| crystal | symmetry | case | theory | result | experiment |
|---|---|---|---|---|---|
| orthorhombic Mg3Al2Si6O18 | Cccm, No. 66 | - | r2SCAN, of the electrons alone, at long wavelengths | refractive index 1.528; birefringence magnitude 0.009 | - |
| tetragonal Ba2RhH4 | I4/mmm, No. 139 | - | r2SCAN+rVV10 | magnetic moment per atom 0.00 μB/atom | - |
| tetragonal Sr2PtH4 | I4/mmm, No. 139 | - | DFT-r2SCAN | E_f -0.70 eV per atom | - |
| AuTlPb | F-43m | - | isotropic Eliashberg theory in PBEsol | superconducting transition temperature from isotropic Eliashberg theory 1.5 K | - |
| orthorhombic LaNiCu4 | Cmmm, No. 65 | - | DFT-r2SCAN | E_f -0.17 eV per atom | LaNiCu4 (P6/mmm): formation enthalpy = -93.3 kJ/mol, or -0.161 eV/atom (298 K) |
| Li2CuH | R-3m | - | DFT-r2SCAN | E_f -0.17 eV per atom | - |
| hexagonal BaPb2Cl6 | P-62m, No. 189 | - | r2SCAN+rVV10 | ρ 5.32 g cm⁻³; signed distance to the hull of all other phases (positive above) 33 meV/atom; cohesive energy Ec 3.76 eV per atom | - |
| rhombohedral La2Ga2P | R-3m, No. 166 | - | r2SCAN+rVV10, from the Fermi surface | average Drude plasma frequency 2.75 eV | - |
| cubic Ba2PtTe | Fm-3m, No. 225 | - | r2SCAN, of the electrons alone, at long wavelengths | birefringence magnitude 0.000; refractive index 3.367 | - |
| NASICON-type NaTi2(AsO4)3 | - | - | DFT-r2SCAN | E_f -2.09 eV per atom | - |
| BOF | Pca21 | - | DFT-r2SCAN | atomic volume 9.6 Å3/atom | - |
| monoclinic Cd2SbP2Br | C2/c, No. 15 | - | r2SCAN+rVV10 | magnetic moment per atom 0.00 μB/atom | - |
| hexagonal Mg6PdAl2 | P-62m, No. 189 | wavelength: 532, thickness: 10 | PBE, from the optical spectrum | intraband plasma frequency 5.16 eV | - |
| trigonal Sb2Se3 | P-3m1, No. 164 | - | DFT-HSE06 | magnetic moment per atom 0.00 μB/atom | - |
| La4Sb3 | I-43d | - | DFT-PBEsol | average linear CTE at 300 K from full quasi-harmonic PBEsol calculations 11.5 ×10⁻⁶ K⁻¹; PBEsol percentage of the other modes' thermal expansion cancelled at 300 K by phonons that stiffen on expansion 0.0 %; mean linear CTE mismatch vs 8 × 10⁻⁶/K (300–1000 K, PBEsol) 3.4 ×10⁻⁶ K⁻¹ | - |
| trigonal Li4BaSn4Te7 | P-3m1, No. 164 | gap: HSE06, wavelength: 589, thickness: 30 | an independent-particle absorption spectrum (r2SCAN, shifted to HSE06's gap) | calculated optical absorption edge minus bandgap 0.28 eV; 589 nm refractive index 5.26; birefringence at 589 nm 0.492 | - |